Calculated properties

[r²SCAN] Cu self-diffusion along the Σ7 (321)[-111] symmetric tilt grain boundary in fcc Cu (remark: this method missed its lab check): Cu vacancy migration energy along [-111] = 0.56 eV, Cu vacancy migration energy along [1-45] = 0.56 eV, migration energy of the Cu self-interstitial atom (SIA) in the [-111] direction = 0.77 eV, migration energy of the Cu self-interstitial atom (SIA) in the [1-45] direction = 0.85 eV
[r²SCAN+rVV10] polar orthorhombic (Pca21) ZrO2 with Ca on 3.12% of the cation sites, compensating vacancies on 1.56% of the O sites and uncompensated vacancies on 1.56% of the O sites, stress-free, one quasi-random Zr31CaO62 cell, uniform polarization reversal with oxygen crossing the cation planes, through Pbcm: V_TS per cation = 33.05 Å³, calculated band gap (at the transition state) = 1.3 eV
[r²SCAN on r²SCAN+rVV10 geometries] Si in place of Hf at the 180° domain wall on (010) in polar orthorhombic (Pca21) Hf0.5Zr0.5O2, with the tetragonal pattern kept and the polar layers in register, cations ordered in planes that alternate along c, at +1% biaxial strain across the polar axis, charge 0, defect at (0, 0, 0) of the non-polar parent's cell, one defect per 53 Å² of wall (remark: not checked against measurements; the defect partly reverses its neighbours; the wall slides freely from some places): defect binding energy at the domain wall, where positive values favour binding = 0.737 eV
[r²SCAN+rVV10] SiPh(OMe)3 adsorbed on 4H-SiC(0001), with one OH on each top Si atom, molecular adsorption, coverage 0.56 nm⁻² (remark: an idealized termination): closest H···O hydrogen-bonding contact, surface O-H as donor = 1.98 Å, maximum adsorption-induced Si–O bond length change = 0.014 Å
[r²SCAN] indium gallium oxide (amorphous, 1 In per 1 Ga), O atom (bonded to 1 In and 2 Ga; 3.25 Å from the defect) at interstitial H (charge +1; as a hydroxyl; nearest metals Ga at 2.5 Å, Ga at 2.7 Å, In at 2.7 Å, In at 2.7 Å and Ga at 2.8 Å) (remark: such values missed their lab check; a learned potential made the glass): C_Q(¹⁷O) = 6.02 MHz, asymmetry parameter η of the electric field gradient tensor = 0.52
[RPBE] MnP-type NiSi (#62), nickel vacancy complexed with a molybdenum-on-nickel substitution, in the energetically most favorable arrangement on its migration route (remark: a rival form or path lies close; not checked against measurements): relaxation volume ΔV_rel = 1.8 Å³
[r²SCAN-D4//PBE0-D3(BJ)] gas-phase reaction Ta(NtBu)H3 → Ta(NtBu)H2 + H (remark: not checked against measurements): BDE_298 = 327.1 kJ/mol
[PBE0-D3(BJ)/SMD//B3LYP-D4 with no outer waters] the aqueous equilibrium [Bi(H2O)8]³⁺ + C2H6O7P2²⁻ ⇌ [Bi(C2H6O7P2)(H2O)6]⁺ + 2 H2O, ligand, in any protonation state: 1-hydroxyethane-1,1-diphosphonate (remark: the same calculation in ωB97M-V/SMD missed its lab check; the method's mean absolute error on like measurements is 8.8 log units): log10 of the stability constant at 25 °C = 19.8
[rev-vdW-DF2] SiN(CH3)2 adsorbed on Si-terminated C49-TiSi2(021) (axes a < c < b): shortest bond from adsorbate Si to surface Si = 2.54 Å, minimum adsorbate–surface Si–Ti distance = 2.67 Å, d_C–N of the adsorbed species = 1.45 Å, d_N–Si of the adsorbed species = 1.72 Å
[r²SCAN+rVV10//rev-vdW-DF2] C2H6* on Mo(321) (remark: the same calculation in rev-vdW-DF2 missed its lab check on binding energies): harmonic free energy of adsorption at 10 Pa and 200 °C = 0.51 eV, harmonic free energy of adsorption at 10 Pa and 300 °C = 0.72 eV, harmonic free energy of adsorption at 10 Pa and 400 °C = 0.92 eV
[r²SCAN] Mo3Al (Pm-3n), Cl migration by the interstitial mechanism, at the highest saddle for diffusion in three dimensions, Cl next to 1 Al and 3 Mo (remark: rough, from a coarse k-mesh): relaxation volume ΔV_rel = 21.4 Å³
[RPBE-D3//r²SCAN+rVV10] hexafluoroacetylacetone (enol) adsorbed on fluorinated α-Al2O3(0001), with 15.3 bridging F per nm², coverage 0.73 per nm², intact (remark: not checked against measurements): ΔE_ads (negative means binding) = -0.37 eV
[PBEsol ΔSCF on r²SCAN+rVV10 geometries] pristine surface of amorphous InGaZnO4, surface O atom (bonded to 2 Si of the adsorbate; 0.7 Å above the adsorbate-free surface's top heavy atom) beside reacted Si2H6 (split into H3OSi (with O from the slab, with no bond to the surface) and SiH3 (on O)), coverage 0.86 × 10¹⁴ cm⁻² (remark: its lab check passed, but had no case like this; one small patch, and a learned potential made the glass; other products may be lower): O 1s binding energy (referenced to the vacuum level of the adsorbate-free surface, calibrated to one measured line) = 537.54 eV, O 1s binding energy shift relative to the substrate peak = 1.46 eV
[CCSD(T)//PBE0-D3(BJ)] gas-phase reaction Pt(CH3)3Cp → Pt(cyclo[CCHCHCHCH])(CH3)2 + CH4 (remark: not checked against measurements): enthalpy of reaction at 298 K = 172.8 kJ/mol
[binary-encounter-Bethe (BEB) theory on Hartree-Fock orbitals with an ωB97M-V threshold] gaseous Mo(CO)(CNMe), name: carbonyl(methyl isocyanide)molybdenum (remark: not checked against measurements; Hartree-Fock's electronic state may differ from DFT's; a ground state's spin is unsure): total electron-impact ionization cross section Q_ion(8 eV) = 0.450 Å², total electron-impact ionization cross section Q_ion(10 eV) = 1.31 Å², total electron-impact ionization cross section Q_ion(12 eV) = 2.33 Å², total electron-impact ionization cross section Q_ion(15 eV) = 3.93 Å², total electron-impact ionization cross section Q_ion(20 eV) = 6.95 Å², total electron-impact ionization cross section Q_ion(30 eV) = 11.3 Å²
[r²SCAN] interstitial H in amorphous In-Ga-Zn oxide (In:Ga:Zn = 4:1:1), mean over O sites bonded to 3 In (remark: a learned potential made the glass; not checked against measurements): energy referenced to the average over O sites, charge +1 = -0.30 eV
[ωB97M-V//r²SCAN+rVV10] amorphous HfO2 with 6.7 OH per nm², reaction [C5H9O2]* + HfCp(NMe2)3 → NMe2* + [C5H9O2]Hf(C5H5)(NMe2)2* (HfCp(NMe2)3 = (cyclopentadienyl)tris(dimethylamido)hafnium) at a full inhibitor layer of pivalic acid (bound by tBuCOOH + OH* → C5H9O2* + H2O; 3.3 per nm²), less one molecule per cell,, 1.19 nm² cell (remark: not checked against measurements; a product has no bond to the surface, and might desorb; one patch of a glass that a learned potential made): ΔE_r for forming the adsorbed products from the non-interacting reactants = -1.00 eV
[PBE0-D3(BJ)//ωB97X-D3(BJ)] gas-phase dissociative ionization e⁻ + AsMe2Ph → AsMe2⁺ + Ph + 2 e⁻ (remark: not checked against measurements): reaction threshold energy from thermochemistry at 0 K = 10.99 eV
[a collision-limit estimate on ωB97M-V//PBE0-D3(BJ)] gas-phase reaction NbF3 → NbF2 + F (remark: not checked against measurements; a ground state's spin is unsure): log10(k∞,max/s⁻¹) at 200 °C = -45.0, log10(k∞,max/s⁻¹) at 300 °C = -34.3, log10(k∞,max/s⁻¹) at 400 °C = -26.8
[CCSD(T)//ωB97X-D3(BJ)] gas-phase dissociative electron attachment e⁻ + TiMeCl2 → TiMeCl⁻ + Cl (remark: not checked against measurements; a ground state's spin is unsure; spin-contaminated): reaction threshold energy from thermochemistry at 0 K = 3.89 eV
[r²SCAN-D4//ωB97X-D3(BJ)] gas-phase abstraction from SiHCl3 by SiCl3 to form SiHCl2 and SiCl4 (remark: the same calculation in ωB97M-V missed its lab check on activation energies): ΔH‡(298 K) relative to separated reactants on the doublet surface = 55.3 kJ/mol
[scalar-relativistic Hartree-Fock] isolated neutral C–Re atom pair, lowest-energy electronic solution found, head-on encounter, energy as E_CM (remark: not checked against measurements; lacks spin-orbit coupling, which matters here): turning-point distance for a collision energy of 1 eV = 1.426 Å, turning-point distance for a collision energy of 3 eV = 1.362 Å, turning-point distance for a collision energy of 10 eV = 1.225 Å, turning-point distance for a collision energy of 30 eV = 1.058 Å, turning-point distance for a collision energy of 100 eV = 0.846 Å
[r²SCAN-D4//ωB97X-D3(BJ)] gas-phase electron-impact reaction e + C2F5CH2OH → CF3CF2CH2⁺ + OH + 2e with rearrangement of the cation, parent molecule: 2,2,3,3,3-pentafluoro-1-propanol: reaction threshold energy from thermochemistry at 0 K = 11.85 eV
[r²SCAN-D4/SMD//B3LYP-D4 with no outer waters] aqueous conversion of [Fe(NO2)(H2O)5]²⁺ (pentagonal bipyramidal, sextet, ligand bound by 2 O) to [Fe(NO2)(H2O)4]²⁺ (octahedral, sextet, ligand bound by 2 O), balanced by liquid water; ligand, in any protonation state: nitrite (remark: not checked against measurements): standard Gibbs free energy change at 25 °C = 20.3 kJ/mol
[rev-vdW-DF2] Pt2Si(103) slab (#139), outer planes as cut: Si/Pt/Pt/Si at depths of 0.0/0.4/1.3/1.8 Å, axes: 4.0 × 4.0 × 6.0 Å (remark: not checked against measurements): surface energy per unit area (at mid-range chemical potentials) = 1.8 J/m², surface energy per unit area (Si-poor limit) = 2.1 J/m², surface energy per unit area (Si-rich limit) = 1.6 J/m²
[r²SCAN+rVV10 on r²SCAN geometries] Pb atom inserted into amorphous InGaZnO4, net charge +4, Fermi energy at midgap, cell average over ground-state sites (remark: not checked against measurements; a learned potential made the glass): heat of solution relative to bulk Pb = -0.64 eV, incorporation energy relative to an isolated Pb atom = -3.74 eV
[RPBE on rescaled r²SCAN geometries] Al (Fm-3m), Ru-O pair (Ru on Al's site and interstitial O), 108-site supercell, 4.35 Å apart, sharing 1 host neighbour, O beside 4 Al (remark: not checked against measurements; takes r2SCAN's k-mesh correction, which is too large for this functional; may not be converged with the k-mesh): E_bind (> 0 attractive, < 0 repulsive) = 0.037 eV
[LC-ωPBE-D3(BJ)/SMD//B3LYP-D4] aqueous-phase reaction of OH⁻ with the hydrogen-terminated Si9 cluster of Si(100) that cleaves the SiH-Si bond under the surface dimer, 1 M etchant, 3 more waters treated explicitly, associative channel (remark: this method missed its lab check): overall free-energy barrier ΔG‡ (25 °C, largest climb from the reactants or any earlier minimum) = 70.8 kJ/mol, decadic logarithm of the Eyring–Polanyi rate per bond in s⁻¹ at 25 °C with etchant at 1 mol dm⁻³ = 0.4
[r²SCAN-D4//ωB97X-D3(BJ)] gas-phase dissociative electron attachment e⁻ + SnMeI → SnMe⁻ + I (remark: not checked against measurements): reaction threshold energy from thermochemistry at 0 K = 1.80 eV
[HSE06 on r²SCAN geometries] gallium zinc oxide (amorphous, 5 Ga per 1 Zn), O atom (bonded to 2 Ga; 3.18 Å from the defect) at an O vacancy holding two H (charge 0; as two H on metals; the missing O was bonded to 3 Ga; nearest metals Ga at 1.6 Å, Ga at 2.0 Å, Ga at 2.1 Å, Ga at 3.5 Å and Ga at 3.5 Å) (remark: such values missed their lab check; a learned potential made the glass; the sign means little, as η is near 1): C_Q(¹⁷O) = -5.12 MHz
[optB88-vdW//rev-vdW-DF2] C2H5* dissociation to C2H4* + H* on the Al3Sc(111) surface exposing both Al and Sc (remark: not checked against measurements): reaction energy for separately adsorbed reactants and products = -0.01 eV
[rev-vdW-DF2] SiH2Cl2 adsorbed on Si-terminated CoSi2(111) precovered with 5.4 SiCl per nm², 1.12 nm² cell: d_Cl–Si of the adsorbed species = 2.06 Å, d_Si–H of the adsorbed species = 1.48 Å